Simulation summary

## SiO$_{1.45}$N$_{0.36}$ glass
r²SCAN results
remark: a learned potential made the glass
static dielectric constant: 4.72

## amorphous Co87Hf7P6
r²SCAN results
remark: a learned potential made the glass
density: 9.397 g/cm³
mean coordination: 12.4
mean bond length: 2.545 Å
formation energy: -0.0227 eV/atom

## C$_{0.68}$H$_{0.32}$ glass (ρ = 1.914 g/cm³)
r²SCAN+rVV10 results
remark: a learned potential made the glass
Young's modulus: 149 GPa
mean coordination: 3.22
mean bond length: 1.445 Å
formation energy: 0.229 eV/atom
pressure: 4.8 GPa

## amorphous Ge22Si18Se60
r²SCAN+D3 results
remark: a learned potential made the glass
formation energy: -0.282 eV/atom

## amorphous In33Zn33Ga20Si14 oxide
r²SCAN results
remark: a learned potential made the glass
static dielectric constant: 12.1

## ZnO-SnO$_2$-Al$_2$O$_3$-WO$_3$ glass (21.7 mol% SnO$_2$, 15.2 mol% WO$_3$ and 8.7 mol% Al$_2$O$_3$, balance ZnO)
r²SCAN with HSE06's shift results
remark: a learned potential made the glass
calculated Tauc gap: 3.47 eV
refractive index at 633 nm: 1.958

## Al$_{0.73}$Hf$_{0.27}$O$_{1.25}$N$_{0.26}$ glass
r²SCAN+rVV10 results
remark: a learned potential made the glass
density: 5.285 g/cm³
Young's modulus: 164 GPa
mean coordination of the cations: 4.83
mean bond length: 1.915 Å
formation energy: -3.00 eV/atom

## amorphous Sb48Ge5Se47
r²SCAN with HSE06's shift results
remark: a learned potential made the glass; this method failed a lab check: Tauc gap, between like materials
calculated Tauc gap: 0.914 eV